Simulation summary

We ran r2SCAN+rVV10 on CsAgCu2Br4 (I222) and found that its me* along a is 0.37 m₀, its electron effective mass along [010] is 0.55 m₀ and its effective electron mass in the c direction is 0.60 m₀.
When ZnFeAlO4 (Imma, orthorhombic) is calculated with r2SCAN+U, the me* along a is 0.91 m₀ and the electron effective mass along [010] is 9.4 m₀.
We ran DFT-r2SCAN on SrMgAsF (P4/nmm, tetragonal) and found that its electron mass m* in the basal (ab) plane is 0.32 m₀ and its effective electron mass in the c direction is 0.91 m₀.
When K2SiO2S (P-1, triclinic) is calculated with DFT-r2SCAN, the me* at 20° from [1−10] is 0.40 m₀, the me* at 8° from [110] is 0.44 m₀ and the conduction-band effective mass at 18° from the normal to the (001) plane is 0.48 m₀.
When LaYCu2O2Se2 (P4mm, tetragonal) is calculated with DFT-r2SCAN, the electron mass m* in the basal (ab) plane is 0.29 m₀ and the effective electron mass in the c direction is 0.53 m₀.
We ran r2SCAN+rVV10 on Zn3(TeO3)2Cl2 (C2/m) and found that its electron effective mass along [010] is 0.55 m₀, its me* (⊥ ab) is 0.87 m₀ and its me* along a is 1.4 m₀.
We ran DFT-r2SCAN on LaTiO2N (Imma, orthorhombic) and found that its me* along a is 0.56 m₀, its effective electron mass in the c direction is 0.74 m₀ and its electron effective mass along [010] is 10 m₀.
We ran r2SCAN+U on MnAmTeO6 (C2/c, monoclinic) and found that its electron effective mass along [010] is 4.8 m₀, its conduction-band effective mass at 10° from the normal to the (001) plane is 6.2 m₀ and its electron effective mass along a direction 10° from [100] is 10 m₀.
We ran DFT-r2SCAN on SrHfN2 (I-42d, tetragonal) and found that its electron mass m* in the basal (ab) plane is 0.46 m₀ and its effective electron mass in the c direction is 0.38 m₀.
We ran DFT-r2SCAN on K2Ca(SeO3)2 (R-3m) and found that its electron mass m* in the basal (ab) plane is 1.6 m₀ and its effective electron mass in the c direction is 16 m₀.
When CsGdCoO3 (Cmcm, orthorhombic) is calculated with r2SCAN+U, the effective electron mass in the c direction is 0.66 m₀ and the me* along a is 0.96 m₀.
We ran r2SCAN+rVV10 on C10H18Cl4CoN2O2 (P-1, triclinic) and found that its electron effective mass along a direction 5° from [100] is 26 m₀ and its electron effective mass at 4° from the b axis is 48 m₀.
We ran r2SCAN+rVV10 on KTlTeSe4 (Cm, monoclinic) and found that its me* at 18° from [101] is 0.14 m₀, its effective electron mass at 21° to the c direction is 0.65 m₀ and its electron effective mass along [010] is 0.72 m₀.
When ZnCO3 (Pnma, orthorhombic) is calculated with DFT-r2SCAN, the electron effective mass along [010] is 1.2 m₀, the effective electron mass in the c direction is 1.3 m₀ and the me* along a is 2.3 m₀.
We ran DFT-r2SCAN on YAgSe2 (P-421m) and found that its electron mass m* in the basal (ab) plane is 0.47 m₀ and its effective electron mass in the c direction is 0.37 m₀.
When LaGdO2I2 (P4mm, tetragonal) is calculated with r2SCAN+rVV10, the effective electron mass in the c direction is 34 m₀.
We ran DFT-r2SCAN on RbHgClF2 (P4/mmm) and found that its electron mass m* in the basal (ab) plane is 0.35 m₀ and its effective electron mass in the c direction is 0.23 m₀.
When MnAl2I8 (C2/m) is calculated with r2SCAN+U+rVV10, the effective mass of conduction electrons along a direction inclined 6° to the reciprocal lattice vector a* is 0.59 m₀, the electron effective mass along [010] is 0.91 m₀ and the effective electron mass at 6° to the c direction is 2.0 m₀.
When AgInS2 (R-3m, rhombohedral) is calculated with DFT-r2SCAN, the electron mass m* in the basal (ab) plane is 0.33 m₀ and the effective electron mass in the c direction is 0.45 m₀.
When Li8PuS6 (R-3, rhombohedral) is calculated with DFT-r2SCAN, the electron mass m* in the basal (ab) plane is 12 m₀.
When Tl2Y2Te3Se (P3m1) is calculated with r2SCAN+rVV10, the electron mass m* in the basal (ab) plane is 0.43 m₀ and the effective electron mass in the c direction is 19 m₀.
We ran r2SCAN+rVV10 on CsBaP3 (C2/m, monoclinic) and found that its electron effective mass along [010] is 0.45 m₀, its electron effective mass along a direction 15° from [100] is 2.6 m₀ and its conduction-band effective mass at 15° from the normal to the (001) plane is 5.8 m₀.
When Sr3Cu2Cd2As4 (P-3m1, trigonal) is calculated with DFT-r2SCAN, the electron mass m* in the basal (ab) plane is 0.31 m₀ and the effective electron mass in the c direction is 0.46 m₀.
We ran DFT-r2SCAN on InCrS2 (Cm, monoclinic) and found that its electron effective mass along [010] is 0.55 m₀, its effective electron mass at 32° to the c direction is 3.3 m₀ and its me* at 18° from [101] is 5.6 m₀.